DFT results

1. reaction Mo(PhMe)2* → Mo(PhMe)* + PhMe* on Mo(110) precovered with 9.1 O per nm², cell cross-section 1.75 nm^2: r2SCAN+rVV10//rev-vdW-DF2 (remark: the same calculation in rev-vdW-DF2 missed its lab check on clean surfaces' barriers; includes a transfer of charge that depends on the cell, and is probably overstated; the barrier may be too high, as the path starts above the reactants' lowest state; the path may rise further; only an estimate, as no saddle converged) Ea from the adsorbed reactant 1.51 eV
2. amorphous-phase SnO₂, one triplet O2 molecule, at one cell's bottleneck, in a ring of 5 Sn and 5 O atoms, centred 1.43 Å from the nearest atom of the undisturbed glass, closest contact O to O 2.15 Å: r2SCAN on r2SCAN+rVV10 geometries (remark: not checked against measurements; a learned potential made the glass; the search can miss sites where the gas takes an electron or reacts) overall permeation barrier along the optimal minimum-energy path (MEP) through the glass, referenced to the isolated gas species 3.19 eV, Ea for diffusion (highest transition state on the easiest route through the glass vs. the most stable site) 2.20 eV
3. amorphous HfO₂ slab bearing 6.7 OH per square nanometer of surface, gain peak (mostly the O-H stretch of OH bonded to two Hf; the higher in wavenumber of 2 such) in the infrared difference spectrum (after less before, reacting groups only, field normal to the surface, 20 cm-1 line width) of the step O-HfCl3* + H2O → O-HfCl2(OH)* + HCl (earlier: HfCl4 binds at O-H and loses Cl as HCl), supercell cross-section 1.2 nm²: r2SCAN+rVV10 (remark: such values missed their lab check in r2SCAN+rVV10; one small patch, and a learned potential made the glass; the product may have lower forms) band position (harmonic approximation) 3848 cm⁻¹
4. parallel-stacked bilayer GaS halfway between the AbbA BccB and AbbA CaaC stackings, out-of-plane pressure of 1 GPa, stacking labeled bottom to top, anions in uppercase: r2SCAN+rVV10 (remark: not checked against measurements) ΔE (ΔH) relative to AbbA BccB stacking 20.61 meV per unit cell, spacing of the atomic planes bounding the van der Waals gap 3.133 angstrom